Computed values

1. Cu3Se2 in R32, at 16 GPa: DFT-r2SCAN lattice constant a 5.998 Å, cell parameter along the c axis 7.011 Å, density 7.949 g cm⁻³, average distance from each atom to its closest neighbor 2.357 Å, minimum first-shell distance around Cu 2.357 Å, longest Cu–neighbour distance in the first coordination sphere 2.529 Å [lab value: Cu3Se2 (umangite, tetragonal, P-421m) at ambient pressure: density = 6.604 g/cm³ (298 K, natural mineral)]
2. FeScC2 in P4/nmm: DFT-PBEsol lattice constant a 3.310 Å, cell parameter along the c axis 7.230 Å, density 5.232 g cm⁻³, average distance from each atom to its closest neighbor 1.755 Å